Simulation summary

Task: estimate the r2SCAN result for BaCu₂HfS₄ (I222).
Answer: lattice constant a 6.150 Å, lattice constant b 7.516 Å, lattice constant c 8.328 Å, density 4.927 g/cm³, mean distance to the nearest neighbour 2.347 Å and shortest distance from Hf to its first shell of neighbours 2.404 Å